formula  symmetry  case  functional  remark  ΔEf [eV]
In3GaAl3P7  Imm2  neutral In-on-Al antisite (site 1 of 3), 28-atom cell, from the pure elements  vdW-DF3-opt2  doubtful: it includes the strain energy of another functional's geometry  0.9
ordered HfS0.5Se1.5  P3m1  neutral sulfur vacancy, supercell size: 24 atoms, reference: pure elements  r²SCAN+D3(BJ)  -  4.8
barium iridium rhodium phosphide (BaIrRhP2)  I-4m2  neutral iridium vacancy, supercell size: 25 atoms, reference: pure elements  r²SCAN-L  doubtful: it includes the strain energy of another functional's geometry  1.4
Cd6SSeTe4  Cm  neutral cadmium vacancy (site 5 of 6), supercell size: 24 atoms, reference: pure elements  GGA-PBEsol  -  2.9